First-principles data

Formula & System & Functional & Number of broken back bonds per cell \\
\hline
rearranged m-HfO$_2$(001) slab with HBr adsorbed on the bare surface at an areal density of 2.8 nm⁻² & 1.05 nm² supercell & r2SCAN+rVV10 & 0.0 \\
Si(100)-(2×1), with one OH and one H on each dimer, and every OH on the same side of the row, after replacing 0.8 OH per nm² by F & 1.18 nm² cell & r2SCAN+rVV10 & 0.0 \\